Simulation summary

formula  case  theory  result
gaseous WSCl4  name: tetrachlorosulfidotungsten  ωB97M-V//ωB97X-D3(BJ)  proportion of W 5d character in the extra electron's orbital in the optimised anion structure 70 %; proportion of Cl 3p character in the extra electron's orbital in the optimised anion structure 27 %; root-mean-square radius of the excess electron's orbital at the optimized anion geometry 1.7 angstrom
gaseous WFCl5  name: pentachlorofluorotungsten  ωB97M-V//ωB97X-D3(BJ)  proportion of W 5d character in the extra electron's orbital in the optimised anion structure 61 %; proportion of Cl 3p character in the extra electron's orbital in the optimised anion structure 35 %; root-mean-square radius of the excess electron's orbital at the optimized anion geometry 1.8 angstrom
gaseous WO2Me  name: methyldioxotungsten  ωB97M-V//ωB97X-D3(BJ)  proportion of W 5d character in the extra electron's orbital in the optimised anion structure 61 %; proportion of W 6s character in the extra electron's orbital in the optimised anion structure 32 %; proportion of O 2p character in the extra electron's orbital in the optimised anion structure 4 %; root-mean-square radius of the excess electron's orbital at the optimized anion geometry 1.6 angstrom
gaseous WO2(OiPr)2  name: diisopropoxodioxotungsten  ωB97M-V//ωB97X-D3(BJ)  proportion of W 5d character in the extra electron's orbital in the optimised anion structure 64 %; proportion of O 2p character in the extra electron's orbital in the optimised anion structure 18 %; proportion of W 6s character in the extra electron's orbital in the optimised anion structure 10 %; contribution from outside the free atoms' occupied shells to the extra electron's orbital in the optimised anion 4 %; root-mean-square radius of the excess electron's orbital at the optimized anion geometry 1.6 angstrom
gaseous WH6  name: tungsten hexahydride  ωB97M-V//ωB97X-D3(BJ)  proportion of W 5d character in the extra electron's orbital in the optimised anion structure 100 %; root-mean-square radius of the excess electron's orbital at the optimized anion geometry 1.2 angstrom
gaseous WH2Cl4  name: tetrachlorodihydridotungsten  ωB97M-V//ωB97X-D3(BJ)  proportion of W 5d character in the extra electron's orbital in the optimised anion structure 73 %; proportion of Cl 3p character in the extra electron's orbital in the optimised anion structure 24 %; root-mean-square radius of the excess electron's orbital at the optimized anion geometry 1.6 angstrom
gaseous WCl5  name: tungsten pentachloride  ωB97M-V//ωB97X-D3(BJ)  proportion of W 5d character in the extra electron's orbital in the optimised anion structure 67 %; proportion of Cl 3p character in the extra electron's orbital in the optimised anion structure 30 %; root-mean-square radius of the excess electron's orbital at the optimized anion geometry 1.7 angstrom
gaseous WBr4  name: tungsten tetrabromide  ωB97M-V//ωB97X-D3(BJ)  proportion of W 5d character in the extra electron's orbital in the optimised anion structure 69 %; proportion of Br 4p character in the extra electron's orbital in the optimised anion structure 26 %; root-mean-square radius of the excess electron's orbital at the optimized anion geometry 1.8 angstrom
gaseous WOCl4  name: tetrachlorooxotungsten  ωB97M-V//ωB97X-D3(BJ)  proportion of W 5d character in the extra electron's orbital in the optimised anion structure 68 %; proportion of Cl 3p character in the extra electron's orbital in the optimised anion structure 29 %; root-mean-square radius of the excess electron's orbital at the optimized anion geometry 1.7 angstrom
gaseous WO2Et2  name: diethyldioxotungsten  ωB97M-V//ωB97X-D3(BJ)  proportion of W 5d character in the extra electron's orbital in the optimised anion structure 70 %; proportion of O 2p character in the extra electron's orbital in the optimised anion structure 10 %; proportion of C 2p character in the extra electron's orbital in the optimised anion structure 6 %; proportion of W 6s character in the extra electron's orbital in the optimised anion structure 6 %; root-mean-square radius of the excess electron's orbital at the optimized anion geometry 1.6 angstrom
gaseous WCp(CO)(NO)  name: carbonyl(cyclopentadienyl)(nitrosyl)tungsten  ωB97M-V//ωB97X-D3(BJ)  proportion of W 5d character in the extra electron's orbital in the optimised anion structure 54 %; proportion of C 2p character in the extra electron's orbital in the optimised anion structure 26 %; proportion of O 2p character in the extra electron's orbital in the optimised anion structure 16 %; root-mean-square radius of the excess electron's orbital at the optimized anion geometry 1.8 angstrom
gaseous WO2F2  name: difluorodioxotungsten  ωB97M-V//ωB97X-D3(BJ)  proportion of W 5d character in the extra electron's orbital in the optimised anion structure 60 %; proportion of W 6s character in the extra electron's orbital in the optimised anion structure 15 %; proportion of F 2p character in the extra electron's orbital in the optimised anion structure 12 %; proportion of O 2p character in the extra electron's orbital in the optimised anion structure 8 %; root-mean-square radius of the excess electron's orbital at the optimized anion geometry 1.5 angstrom